Computed values

At the r²SCAN + T-matrix and Boltzmann transport level, an iron-for-gallium substitution (Fe_{Ga}) in alpha-gallium sesquioxide (R-3c) (1 × 10^20 defects per cm^3, each with charge +2 and 3 unpaired electrons, no phonon scattering by free carriers) (remark: this method missed its lab check on dopants that give free carriers; the defect's scattering is probably a little low; leaves out scattering by the defect's spin or reorientation) shows a mean phonon-defect scattering rate (1.5 THz) of 1.5 ns⁻¹, a mean phonon-defect scattering rate (2 THz) of 5.9 ns⁻¹, a mean phonon-defect scattering rate (3 THz) of 67 ns⁻¹, a mean phonon-defect scattering rate (4 THz) of 74 ns⁻¹, a mean phonon-defect scattering rate (6 THz) of 81 ns⁻¹ and a mean phonon-defect scattering rate (8 THz) of 110 ns⁻¹.